Task: estimate the RPBE on rescaled rev-vdW-DF2 geometries result for one hydrogen atom incorporated on the titanium sublattice of C54-type TiSi<sub>2</sub> at 1.0 Å below the silicon-terminated (111) face (axes a < b < c, H sits at the side of the vacancy, whose formation is included) (remark: the same calculation in rev-vdW-DF2 missed its lab check on pure metals; the clean surface is partly reconstructed).
Answer: substitution energy (H taken from gaseous ½ H2, Ti returned to solid Ti) 2.42 eV and seg. energy (ref. like site at depth 4.7 Å, negative favors this site) -1.48 eV

Q: What does r²SCAN+rVV10 on rescaled rev-vdW-DF2 geometries give for Ni substituting for one W atom in the first layer of the W(110) surface (remark: the same calculation in rev-vdW-DF2 missed its lab check on pure metals)?
A: The substitutional formation energy referenced to ferromagnetic solid Ni and to solid W is 0.24 eV and the seg. energy (ref. like site at depth 4.4 Å, negative favors this site) is -1.05 eV.

Task: estimate the rev-vdW-DF2 result for I in place of one Si atom 0.6 Å below the Ni-terminated δ-Ni2Si(100) surface (axes b < a < c, I relaxes off the site) (remark: this method missed its lab check on pure metals; the clean slab may be magnetic).
Answer: substitutional formation energy E<sub>f</sub> (μ_I from gaseous HI minus 1/2 H<sub>2</sub>, μ_Si from bulk solid Si) -0.36 eV

Task: estimate the BEEF-vdW on rescaled rev-vdW-DF2 geometries result for Si-terminated Mo<sub>3</sub>Si(110) with one Si atom in the surface plane replaced by Br (optimized geometry has Br off its nominal site) (remark: the same calculation in rev-vdW-DF2 missed its lab check on pure metals).
Answer: substitutional formation energy E<sub>f</sub> (μ_Br from gaseous HBr minus 1/2 H<sub>2</sub>, μ_Si from bulk solid Si) 0.32 eV and seg. energy (ref. like site at depth 3.2 Å, negative favors this site) -5.16 eV

Task: estimate the BEEF-vdW on rescaled rev-vdW-DF2 geometries result for As_Al in RhAl(110) (Al/Rh-terminated, site depth 4.3 Å) (remark: the same calculation in rev-vdW-DF2 missed its lab check on pure metals).
Answer: substitutional incorporation energy (As source: gaseous AsH<sub>3</sub> minus 3/2 H<sub>2</sub>, Al sink: crystalline Al) 1.93 eV

Task: estimate the RPBE on rescaled rev-vdW-DF2 geometries result for Mn-doped Mo(110) (one substitutional dopant, site 4.4 Å below the surface) (remark: the same calculation in rev-vdW-DF2 missed its lab check on pure metals).
Answer: substitution energy E<sub>sub</sub> (references: gas-phase Mn atom, bulk solid Mo) -2.80 eV

Task: estimate the r²SCAN+rVV10 on rescaled rev-vdW-DF2 geometries result for substitutional Rh at the Sc site 4.9 Å below the Al/Sc-terminated Al<sub>3</sub>Sc(111) surface (remark: the same calculation in rev-vdW-DF2 missed its lab check on pure metals).
Answer: formation energy of substitutional Rh on the Sc site (referenced to the elemental solids) 1.12 eV

Q: What does r²SCAN+rVV10 on rescaled rev-vdW-DF2 geometries give for Ni substituting for one Al atom in the first layer of the Al(111) surface (remark: the same calculation in rev-vdW-DF2 missed its lab check on pure metals)?
A: The substitutional formation energy referenced to ferromagnetic solid Ni and to solid Al is -0.53 eV and the seg. energy (ref. like site at depth 4.7 Å, negative favors this site) is 0.16 eV.

Task: estimate the r²SCAN+rVV10 on rescaled rev-vdW-DF2 geometries result for Ta_Al in CoAl(110) (Al/Co-terminated, site depth 2.1 Å) (remark: the same calculation in rev-vdW-DF2 missed its lab check on pure metals; the slab may have a lower magnetic state).
Answer: formation energy of substitutional Ta on the Al site (referenced to the elemental solids) 0.43 eV and seg. energy (ref. like site at depth 4.1 Å, negative favors this site) -0.47 eV

Task: estimate the RPBE on r²SCAN geometries result for Ru-for-Pd substitution in amorphous Pd<sub>80</sub>Si<sub>20</sub> (mean of the per-site values) (remark: not checked against measurements; a learned potential made the glass).
Answer: substitutional formation energy referenced to bulk Ru and bulk Pd 1.18 eV

Task: estimate the BEEF-vdW on rescaled rev-vdW-DF2 geometries result for Ni in place of one Ti atom 4.2 Å below the Al-terminated γ-TiAl(110) surface (indices of the four-atom cell) (remark: the same calculation in rev-vdW-DF2 missed its lab check on pure metals).
Answer: substitutional formation energy referenced to ferromagnetic solid Ni and to solid Ti 0.21 eV

Q: What does DFT-r2SCAN give for Ir-for-Ti substitution in amorphous Ti<sub>35</sub>Al<sub>15</sub>N<sub>50</sub> (mean of the per-site values) (remark: not checked against measurements; a learned potential made the glass)?
A: The substitutional formation energy referenced to bulk Ir and bulk Ti is 3.54 eV.

Q: What does RPBE on rescaled rev-vdW-DF2 geometries give for Cu in place of one Si atom in the top plane of the Si-terminated ZrSi2(021) surface (axes c < a < b) (remark: the same calculation in rev-vdW-DF2 missed its lab check on pure metals)?
A: The formation energy of substitutional Cu on the Si site (referenced to the elemental solids) is 0.96 eV.

Task: estimate the r²SCAN+rVV10 on rescaled rev-vdW-DF2 geometries result for substitutional B at a top-layer Al site of the Al/Ni-terminated NiAl(110) surface (remark: the same calculation in rev-vdW-DF2 missed its lab check on pure metals).
Answer: substitutional incorporation energy (B source: gaseous BH<sub>3</sub> minus 3/2 H<sub>2</sub>, Al sink: crystalline Al) 1.21 eV and seg. energy (ref. like site at depth 4.2 Å, negative favors this site) -0.04 eV

Q: What does rev-vdW-DF2 give for the I_Co defect 3.8 Å beneath the Si-terminated (111) surface of CoSi<sub>2</sub> (remark: this method missed its lab check on pure metals; the thin clean slab is slightly more stable with its upper planes slid)?
A: The substitution energy with I referenced to HI(g) − ½ H<sub>2</sub>(g) and Co to ferromagnetic bulk Co is 4.54 eV.

Task: estimate the rev-vdW-DF2 result for the Pt_Ru defect 1.3 Å beneath the Al-terminated (100) surface of RuAl (remark: this method missed its lab check on pure metals).
Answer: formation energy of substitutional Pt on the Ru site (referenced to the elemental solids) -0.92 eV and seg. energy (ref. like site at depth 4.3 Å, negative favors this site) 0.46 eV